the reaction N2H4* → NH2NH* + H* on Rh(211) was studied in r²SCAN+rVV10//rev-vdW-DF2 (remark: the same calculation in rev-vdW-DF2 missed its lab check; the slab's lower magnetic state isn't used), where its activation barrier from the adsorbed reactant equals 0.77 eV and its energy of the transition state relative to the gas-phase reactant equals -1.20 eV.

Within transition-state theory on r²SCAN+rVV10, MoO2Cl2 adsorbed on a full inhibitor layer of butylphosphonic acid (bound by BuPO3H2 + OH* → PC4H10O3* + H2O; 3.3 per nm²), less one molecule per cell, on amorphous HfO2 with 6.7 OH per nm² (1.19 nm² cell, gas at 10 Pa) (remark: not checked against measurements; one patch of a glass that a learned potential made; with estimated vibrations) is found to have a log10 of the equilibrium fractional coverage by the intact molecule, ignoring reactions (400 °C) of -6.2.

the formation of Ti(SiH2Cl)(CH3)Cl2 from Ti(CH3)Cl3 and SiH2 via gas-phase insertion was studied in CCSD(T)//ωB97X-D3(BJ) (remark: the same calculation in ωB97M-V missed its lab check on activation energies; its basis overbinds saddles with such heavy atoms, so the barrier is probably too low), where its transition-state enthalpy at 298 K (relative to the separated reactants, singlet path, step 2 of 2) equals -121.1 kJ/mol.

Within HSE06 hybrid DFT, unsaturated Si bond on an Si atom bonded to one Ge, one O and one Si near the interface of HfO2/SiO2 on Si0.75Ge0.25(001) with the in-plane lattice constant of Si (0.6 Å deep in Si0.75Ge0.25, from interface 1 at its top (001) face bordering SiO2) (remark: one site in one model; one charge is only metastable; this method failed its lab check on Si and SiC) is found to have a transition level above valence band of Si0.75Ge0.25 (0/-1) of 1.13 eV.

The reaction CH3* + H* → CH4(g) (recombinative desorption) at two neighbouring top atoms (B-CH3 and Ga-H) on otherwise H-covered GaN(0001) (H on three top atoms in four, 1.05 nm² cell) was studied in transition-state theory on ωB97M-V//r²SCAN+rVV10 (remark: r2SCAN+rVV10 missed its lab check on barriers), where its log10 of the rate constant of crossing the barrier in s⁻¹ (from an intermediate, 700 °C) equals -0.5, its log10 of the rate constant of crossing the barrier in s⁻¹ (from an intermediate, 900 °C) equals 1.9 and its log10 of the rate constant of crossing the barrier in s⁻¹ (from an intermediate, 1100 °C) equals 3.6.

the elementary step C2H4* → 2CH2* on CoSi(100) (Co/Si-terminated) was studied in harmonic transition-state theory on optB88-vdW//rev-vdW-DF2 (remark: the same calculation in rev-vdW-DF2 missed its lab check on barriers), where its log10 of the forward rate constant in s⁻¹ (200 °C) equals 1.2, its log10 of the forward rate constant in s⁻¹ (300 °C) equals 3.1, its log10 of the forward rate constant in s⁻¹ (400 °C) equals 4.5, its log10 of the backward rate constant in s⁻¹ (300 °C, per site at unit coverages) equals 8.3 and its log10 of the reaction probability per collision from the gas (300 °C) equals -2.5.

the reactant complex (RC) for the ligand-exchange reaction TiF4 + AlH(CH3)2 → TiHF3 + Al(CH3)2F in the gas phase (spin multiplicity 1) was studied in ωB97X-D3(BJ), where its Al-F distance (bond that the reaction forms) equals 1.77 Å and its Al-F Mayer bond order (bond that the reaction forms) equals 0.65.

Within r²SCAN-D4//ωB97X-D3(BJ), the gas-phase ion-pair formation e⁻ + BCl(OiPr) → B(OiPr)⁺ + Cl⁻ + e⁻ (remark: not checked against measurements) is found to have a thermochemical threshold energy at 0 K of 8.21 eV.

Within r2SCAN meta-GGA, Ru migration by the interstitial mechanism in MoP in P-6m2 (remark: not checked against measurements) is found to have a migration barrier (within the (001) plane) of 1.49 eV, a migration barrier (in all three dimensions) of 1.62 eV and a solution energy at the highest saddle (against bulk Ru) of 7.03 eV.

tin-doped β-Ga2O3 (C2/m) at a doping level of 6.3×10²⁰ cm⁻³ (1.67% of the gallium sites) (periodic supercell, dopant charge state q = 0, site next to 6 O, undoped r2SCAN cell parameters, site point group m, SOC not included) was studied in TASK on r²SCAN geometries (remark: the same calculation in HSE06 missed its lab check), where its calculated change in the band gap on doping (between the host-like band edges) equals -0.073 eV.

Within transition-state theory on r²SCAN+rVV10, pyridine adsorbed on bare C54-phase TiSi2(001) (1.57 nm² of surface per supercell) (remark: not checked against measurements; the slab has a lower form) is found to have a Arrhenius activation energy of molecular desorption (250 °C) of 1.49 eV, a log10 of the prefactor of molecular desorption in s⁻¹ (250 °C) of 18.0, a log10 of the rate constant of molecular desorption in s⁻¹ (150 °C) of 0.2, a log10 of the rate constant of molecular desorption in s⁻¹ (250 °C) of 3.6, a log10 of the rate constant of molecular desorption in s⁻¹ (350 °C) of 5.9 and a log10 of the rate constant of molecular desorption in s⁻¹ (450 °C) of 7.5.

Nb_Ga in CuAu-I ordered In0.5Ga0.5As (μ_tot(q = +1) = 1 μB, μ_tot(q = 0) = 2 μB) was studied in HISS + one-dimensional multiphonon theory with HSE06 coupling (remark: other routes probably dominate; depends on where the coupling is taken; such values missed their lab check badly, and real capture can be far faster), where its direct multiphonon capture cross-section at 300 K (hole capture at charge 0) equals 4e-19 cm².